First-principles data

Crystal, Space group, Functional, C44 [GPa], ν_VRH, Aggregate compressional wave velocity V_P [km/s], Isotropic aggregate V_S [km/s], Debye temperature from elastic constants [K]
rhombohedral CdBiO3, R3, PBEsol, 30.23, 0.357, 4.310, 2.032, 280.1